First-principles data

When a vacancy on the O sublattice (V(O)) in A-type lanthanum(III) oxide (charge -1, spin 1/2, on the O site with 6 La at a mean 2.73 Å, about C3v symmetry, nucleus: La with 7 O at 2.31 to 2.76 Å, 3.86 Å from the atom with the most spin, mean of 3 alike) is calculated with DD-PBE0 on HSE06 geometries (remark: this charge is never the stable one; the defect's images may have set the spin's place), the net spin on the atom (in its Voronoi cell) is 0.005 electrons. We ran PBEsol on HSE06 geometries on Ga-site Ni (Ni(Ga)) in beta-gallia (charge -1, spin 1, on the Ga site with 6 O at a mean 2.00 Å, about Cs symmetry, nucleus: Ni with 6 O at 2.01 to 2.14 Å, part of the defect and with the most spin) and found that its net spin on the atom (in its Voronoi cell) is 1.575 electrons. We ran r2SCAN on HSE06 geometries on the F-H pair (F(i)–H(i)) in monoclinic hafnium dioxide in P21/c, monoclinic (charge -1, spin 1/2, about C1 symmetry, nucleus: F with 3 Hf at 2.10 to 2.49 Å and 2 O at 2.25 Å, part of the defect, 3.45 Å from the atom with the most spin) (remark: this charge is never the stable one) and found that its net spin on the atom (in its Voronoi cell) is 0.003 electrons. We ran DFT-HSE06 on the Mg-F pair (Mg(Zn)–F(i)) in monoclinic InGaZnO4 (IGZO) in P2/m, monoclinic (Ga and Zn ordered in rows, charge 0, spin 1/2, about C1 symmetry, nucleus: F with 1 Ga at 1.85 Å and 1 Mg at 1.88 Å, part of the defect, 2.26 Å from the atom with the most spin) (remark: a lower, rearranged state exists) and found that its net spin on the atom (in its Voronoi cell) is 0.030 electrons, its net s spin on the atom (in its PAW sphere) is 0.001 electrons and its net p spin on the atom (in its PAW sphere) is 0.029 electrons. We ran r2SCAN on HSE06 geometries on the C–vacancy pair (C(Si)–V(Si)) in diamond cubic silicon (charge -1, spin 1/2, about Cs symmetry, nucleus: Si with 4 Si at 2.35 to 2.36 Å, 5.88 Å from the atom with the most spin) and found that its net spin on the atom (in its Voronoi cell) is 0.016 electrons. When In on Al's site in α-Al2O3 in R-3c (charge +1, spin 1/2, about C1 symmetry, nucleus: Al with 6 O at 1.85 to 1.97 Å, 3.33 Å from the atom with the most spin) is calculated with DFT-HSE06, the net spin on the atom (in its Voronoi cell) is -0.002 electrons, the net s spin on the atom (in its PAW sphere) is -0.001 electrons and the net p spin on the atom (in its PAW sphere) is -0.001 electrons. When Si-site Mn (Mn(Si)) in 4H-silicon carbide in P63mc, hexagonal (4H polytype, charge 0, spin 3/2, on the hexagonal site of Si, about C3v symmetry, nucleus: Si with 4 C at 1.85 to 1.89 Å, 3.09 Å from the atom with the most spin, mean of 3 alike) is calculated with PBEsol on HSE06 geometries (remark: may be spin-contaminated), the net spin on the atom (in its Voronoi cell) is 0.017 electrons. We ran PBEsol on HSE06 geometries on Ti-site Cu (Cu(Ti)) in anatase titania in I41/amd, tetragonal (charge -2, spin 1/2, about C2v symmetry, nucleus: Ti with 6 O at 1.83 to 2.02 Å, 2.99 Å from the atom with the most spin, mean of 4 alike) and found that its net spin on the atom (in its Voronoi cell) is -0.001 electrons. When the Mg-H pair (Mg(Si)–H(i)) in beta-silicon nitride (charge 0, spin 1/2, about Cs symmetry, nucleus: Si with 4 N at 1.72 to 1.74 Å, 1.74 Å from the atom with the most spin) is calculated with r2SCAN on HSE06 geometries, the net spin on the atom (in its Voronoi cell) is -0.002 electrons. When the O-vacancy pair (O(As)–V(Ga)) in cubic gallium(III) arsenide (charge -1, spin 1/2, about Cs symmetry, nucleus: Ga with 4 As at 2.46 to 2.50 Å, 2.47 Å from the atom with the most spin, mean of 2 alike) is calculated with PBEsol on HSE06 geometries, the net spin on the atom (in its Voronoi cell) is 0.031 electrons. When F on O's site next to a vacancy of O in HfZrO4 in Pc (polar orthorhombic phase, Hf and Zr in alternate (001) planes, charge 0, spin 1/2, on the O site with 2 Hf and 1 Zr at a mean 2.11 Å and the O site with 2 Hf and 2 Zr at a mean 2.19 Å, about C1 symmetry, nucleus: Hf with 6 O at 2.07 to 2.38 Å, 3.27 Å from the atom with the most spin) is calculated with PBEsol on HSE06 geometries, the net spin on the atom (in its Voronoi cell) is 0.134 electrons. When Si-site P (P(Si)) in zircon-type hafnium orthosilicate (charge 0, spin 1/2, about C2 symmetry, nucleus: Hf with 8 O at 2.11 to 2.30 Å, 3.01 Å from the atom with the most spin, mean of 2 alike) is calculated with r2SCAN on HSE06 geometries (remark: this charge is never the stable one), the net spin on the atom (in its Voronoi cell) is 0.007 electrons. When B on Si's site next to a vacancy of N in Si2N2O in Cmc21 (charge -1, spin 1/2, about C1 symmetry, nucleus: Si with 1 O at 1.68 Å, 2 N at 1.81 to 1.83 Å and 1 Si at 2.48 Å, 2.92 Å from the atom with the most spin) is calculated with PBEsol on HSE06 geometries (remark: this charge is never the stable one), the net spin on the atom (in its Voronoi cell) is 0.229 electrons. We ran r2SCAN on HSE06 geometries on the Al-Al pair (Al(Si)–Al(Si)) in quartz (silicon dioxide) in P3221, trigonal (charge -1, spin 1/2, about C1 symmetry, nucleus: Si with 4 O at 1.58 to 1.63 Å, 3.59 Å from the atom with the most spin) and found that its net spin on the atom (in its Voronoi cell) is 0.000 electrons. We ran DD-PBE0 on HSE06 geometries on a vacancy of Si in zinc-blende SiGe in F-43m (an ordered alloy, charge -1, spin 3/2, about Td symmetry, nucleus: Ge with 3 Si at 2.42 Å, with the most spin, mean of 4 alike) and found that its net spin on the atom (in its Voronoi cell) is 0.322 electrons. We ran r2SCAN on HSE06 geometries on an oxygen–tin divacancy (V(O)–V(Sn)) in cassiterite (stannic oxide) (charge -1, spin 1/2, about C1 symmetry, nucleus: Sn with 6 O at 2.06 to 2.09 Å, 3.58 Å from the atom with the most spin) and found that its net spin on the atom (in its Voronoi cell) is -0.001 electrons. When interstitial C (C(i)) in monoclinic zirconium oxide (charge +3, spin 1/2, about C1 symmetry, nucleus: Zr with 7 O at 2.03 to 2.25 Å and 1 C at 2.65 Å, 2.65 Å from the atom with the most spin) is calculated with r2SCAN on HSE06 geometries (remark: this charge is never the stable one), the net spin on the atom (in its Voronoi cell) is 0.009 electrons.